Compound; System; Functional; Q_Bader(adsorbate), net [e]; VL shift upon adsorption [eV]; Absolute value of the Hirshfeld magnetic moment on the adsorbate [μ_B]
NO adsorbate on the (101) surface of α-cristobalite SiO2 with a single silanol coverage of 4.9 per nm²; molecular adsorbate, areal density 0.61 nm⁻²; r²SCAN+rVV10; 0.01; -0.10; 0.97